{"compound": "VInZnF6", "space_group": "C2, no. 5", "system": "(10-1) surface plane, outermost layer F, subsurface ZnInVF4, from the bulk band edges", "method": "DFT-HSE06", "electron affinity [eV]": 3.69}